According to DFT (LDA), In4B4N4AsP3 (P3m1) (remark: doubtful: it includes the strain energy of another functional's geometry) has a mixing enthalpy with respect to P3m1 InBNP and P3m1 InBNAs of 0.199 meV/atom.